First-principles data

formula & space group & theory & result \\
\hline
KMg2SbP & P4/nmm & rev-vdW-DF2 & formation energy -0.5 eV/atom \\
Co4Cr2O9 & P321 & r²SCAN & volume 9 Å³/atom \\
C4Na3S & P3m1 & r2SCAN+rVV10 & density 1.60 g/cm³; energy above competing phases 62 meV/atom; cohesive energy 5.08 eV/atom; states at Fermi level 0.13 per eV per atom \\
Y2Zr2O7 & Fd-3m & G0W0 with spin-orbit coupling & calculated band gap 4.9 eV \\
Te2W & Pnma & Boltzmann transport at a constant relaxation time (r2SCAN's bands fitted to HSE06's, with spin-orbit coupling) & peak power factor with electrons at 600 K for 10 fs 17.4 μW/(cm K²); peak power factor with electrons at 600 K for 10 fs along the best axis 41.4 μW/(cm K²); peak power factor with holes at 600 K for 10 fs 14.0 μW/(cm K²); peak power factor with holes at 600 K for 10 fs along the best axis 28.7 μW/(cm K²); Seebeck coefficient without doping at 600 K -43 μV/K; conductivity mass with 10²⁰ electrons per cm³ at 600 K 0.37 mₑ \\
CuS2Sc & P3m1 & r²SCAN & shear modulus 41 GPa; Young's modulus 107 GPa \\
Re6RuOs & P-6m2 & HSE & density 20.50 g/cm³; energy above competing phases 7 meV/atom \\
Os4ScZr3 & Im-3m & GGA-PBEsol & density 13.30 g/cm³; energy above competing phases -2 meV/atom; states at Fermi level 0.25 per eV per atom \\
GaMg2NbO6 & R3 & r²SCAN & calculated band gap 4.0 eV \\
OsB4 & P42/nmc & HSE & calculated band gap 2.7 eV \\
Al2SrZn3 & P6/mmm & r²SCAN & density 4.93 g/cm³; energy above competing phases 105 meV/atom; cohesive energy 2.42 eV/atom; states at Fermi level 0.27 per eV per atom \\
Sr2TiTaO6 & Fm-3m & r²SCAN & bulk modulus 189 GPa \\